Ca2PbI6 (P-31m, trigonal), isolated sheet, 3 ML / HISS+SOC / theoretical direct band gap: 3.470 eV
χ-WCo3, substitutional Sn impurity at the Co site (Sn(Co)), 1/18 substitution / r2SCAN+rVV10 (remark: doubtful: it includes the strain energy of another functional's geometry) / energy of substitution: 1.63 eV
La6GeSe5 (C2/m, monoclinic), (010) surface, slab thickness = 12.8 Å / r2SCAN / mean density of states in a window of roughly ±0.2 eV centred on EF: 0.555 states/eV per atom
half-Heusler ScNiBi, (110) surface, slab thickness = 4.4 Å / r2SCAN / ionisation energy: 3.90 eV